Simulation summary

crystal & symmetry & system & theory & remark & result \\
\hline
dissociation of adsorbed SiI$_2$ into adsorbed SiI and I on the Co/Si-terminated CoSi$_2$(110) surface & - & - & r²SCAN+rVV10//rev-vdW-DF2 & the same calculation in rev-vdW-DF2 missed its lab check & E$_{TS}$ − E(gas-phase reactant) -2.84 eV \\
a shorted capacitor of polar (Pca21) Hf0.5Zr0.5O2 (001) between O-ended RuO2(100) electrodes & - & 8 cation planes thick, ordered alloy, rutile RuO2 strained to fit the film, abrupt single-domain model, polarization counted from cubic fluorite, with 1/2 H added for each outermost cation at its top interface, polarized toward the top interface & r²SCAN+rVV10 & not checked against measurements; an electrode reconstructed; sensitive to spin & out-of-plane electric field in the film (negative when opposite to the polarization) -7.7 MV/cm \\
wurtzite aluminum nitride & - & ($\mathrm{Y_{Al}}$–$\mathrm{Ti_{Al}}$) defect complex, charge -1, spin 1, about Cs symmetry, nucleus: N with 2 Al at 1.81 Å, 1 Y at 2.12 Å and 1 Ti at 2.18 Å, 2.18 Å from the atom with the most spin & r²SCAN on HSE06 geometries & in a test radical the isotropic part was over 25% off the all-electron value & isotropic ¹⁴N hfcc -1.36 MHz; ¹⁴N dipolar HFCC A$_{dip}$ (A∥ = A$_{iso}$ + 2A_dip) -0.49 MHz \\
a-InGaZnO$_4$ & - & reaction Ga-O + CH3OH → Ga-OCH3 + H-O of one molecule with one Ga-O bond, at one 1.84 Å bond picked for a low transition state, with the attacked Ga bonded to 4 O, and the leaving O to 3 Ga at angles of 114° and 152° to the bond, before the molecule comes & r²SCAN+rVV10 & a learned potential made the glass & Bader atomic charge Q of the attacked gallium centre 1.89 e; AIM charge on the departing oxygen atom -1.32 e \\
cobalt substituting for nickel at the Σ5 (210)[001] symmetric tilt grain boundary in fluorite NiSi$_2$ & - & substituting for Ni 3.0 Å from the boundary plane, one solute atom per 1.30 nm² & DFT (r2SCAN) & not checked against measurements & segregation energy relative to a substitutional site in bulk NiSi$_2$ (negative = favorable segregation) 0.12 eV \\
baddeleyite (zirconium dioxide) & - & ($\mathrm{Ti_{Zr}}$–$\mathrm{Si_{Zr}}$) defect complex, charge +1, spin 1/2, about C1 symmetry, nucleus: Zr with 7 O at 2.02 to 2.46 Å, 2.12 Å from the atom with the most spin & DD-PBE0 on HSE06 geometries & a lower, rearranged state exists; the isotropic part lacks core polarization & ⁹¹Zr anisotropic hyperfine coupling constant b (A∥ = a + 2b) 0.67 MHz \\
polar orthorhombic (Pca21) Hf$_{0.75}$Zr$_{0.25}$O$_2$ with Ca on 6.25% of the cation sites and compensating vacancies on 3.12% of the O sites & - & stress-free, one quasi-random Hf23Zr7Ca2O62 cell, uniform polarization reversal with oxygen crossing the cation planes, through Pbcm & HSE06 on r²SCAN+rVV10 geometries & not checked against measurements & ferroelectric switching barrier 172.6 meV per formula unit \\
pseudomorphic Al0.25Ga0.75N on GaN(0001) & - & N atom (bonded to 4 Ga at 1.98 to 2.15 Å and 1 Al at 2.21 Å; 4.9 Å from the defect's centre; 1.4 Å into the GaN from the interface at the Ga face (0001) of GaN) at an N vacancy (charge +3; 3.5 Å into the Al0.25Ga0.75N from the interface at the Ga face (0001) of GaN) in a stack & HSE06 ΔSCF & atoms' shifts narrowly missed their lab check; one small model of the interface; the alloy is an ordered stand-in & N 1s chemical shift relative to the same atom in the absence of the defect 1.21 eV \\
CoAl(001)/PbTiO$_3$(001)/CoAl(001) capacitor (P4mm film, Co-terminated electrodes) under short-circuit boundary conditions & - & 16 cation planes thick, ending in TiO2 below and PbO above, CsCl-type CoAl strained to fit the film, abrupt single-domain model, polarized toward the top interface, at the interface that the polarization points toward & r²SCAN+rVV10 & not checked against measurements & areal number density of film O to electrode Co contacts 6.6 per nm²; shortest distance from a film oxygen atom to an electrode cobalt atom 2.08 angstrom; mean contact distance d(O_film–Co_electrode) 2.08 angstrom; areal number density of film Pb to electrode Co contacts 6.6 per nm²; shortest distance from a film lead atom to an electrode cobalt atom 2.37 angstrom; mean contact distance d(Pb_film–Co_electrode) 2.37 angstrom \\
gaseous Co(CO)(NO)(NCMe) & - & name: (acetonitrile)(carbonyl)(nitrosyl)cobalt & ωB97M-V//ωB97X-D3(BJ) & spin-contaminated & proportion of N 2p character in the extra electron's orbital at the rearranged anion geometry 50 %; proportion of Co 3d character in the extra electron's orbital at the rearranged anion geometry 26 %; proportion of O 2p character in the extra electron's orbital at the rearranged anion geometry 14 %; proportion of C 2p character in the extra electron's orbital at the rearranged anion geometry 4 %; root-mean-square (RMS) radius of the attached electron's orbital in the structurally rearranged anion 1.9 angstrom \\
ruthenium(IV) oxide (RuO$_2$) & P4$_2$/mnm, No. 136 & N bound to the Ru vacancy, N next to 1 O, one O atom moved from its own site to a site of Ru, including the vacancy's formation, N taken from N2 gas, removed Ru referred to the pure element & r²SCAN+rVV10 on rescaled r²SCAN geometries & not checked against measurements; run without spin, though r2SCAN would give the crystal moments & solution energy E$_{sol}$ excluding zero-point energy 4.98 eV; dissolution energy with r2SCAN zero-point correction 5.04 eV \\
SiMe3Cl adsorbed on bare amorphous HfO2 & - & coverage 0.84 per nm², reacted: split into SiC3H9 (on O) and Cl (on Hf), 1 Si-Cl bond opened & ωB97M-V//r²SCAN+rVV10 & not checked against measurements; one small patch, and a learned potential made the glass; other products may be lower & reactive chemisorption energy, gas-phase reference (negative = exothermic) -3.16 eV \\
thermal ALD of RuSi on Ru/Si-terminated CsCl-type RuSi(110) from Ru(Me-amd)2(CO)2, then SiH2I2 & - & doses: 10 Pa for 2 s then 100 Pa for 10 s, with 5 s purges, Me-amd: N,N'-dimethylacetamidinate & a mean-field microkinetic model on r²SCAN+rVV10//rev-vdW-DF2 (worse than guessing on published processes) & this model missed its lab check; growth from the precursor alone may be false; the model has no sink for the precursor's carbon, so any that stays limits growth; some by-products' volatility is assumed; saturation is unsure, as dense layers rebuild the surface; no growth of RuSi, with solid Si3N4 favoured; that may be false, as this functional puts deposition too far uphill & net Ru GPC at 400 °C 0.059 atoms/nm²; net Si GPC at 400 °C 0.089 atoms/nm² \\
the reaction H2* → 2 H* on Ir(211) precovered with 2.2 (Cp) per nm² & - & 1.82 nm² cell & harmonic transition-state theory on optB88-vdW//rev-vdW-DF2 & the same calculation in rev-vdW-DF2 missed its lab check on clean surfaces' barriers; it may split as it lands; the saddle is mainly another motion than the bond's breaking & 200 °C forward rate constant, log10(k/s⁻¹) 11.0; 300 °C forward rate constant, log10(k/s⁻¹) 11.2; 400 °C forward rate constant, log10(k/s⁻¹) 11.3 \\
the reaction (Cp)* + O* → cyclo[CCHCHCHCH]* + OH* on Pt(111) & - & - & RPBE//rev-vdW-DF2 & not checked against measurements & reaction energy with each species adsorbed separately 0.78 eV \\
bixbyite yttria & - & $\mathrm{Al_{Y}}$, charge -1, spin 1/2, on the Y site with 6 O at a mean 2.28 Å, about C1 symmetry, nucleus: Y with 6 O at 2.22 to 2.47 Å, with the most spin & PBEsol on HSE06 geometries & hardly checked against measurements for such a metal; the orbital term is left out, and may be large; the isotropic part lacks core polarization & ⁸⁹Y isotropic hyperfine coupling constant -63.4 MHz; A$_{dip}$(⁸⁹Y) (A∥ = A$_{iso}$ + 2A_dip) -2.76 MHz \\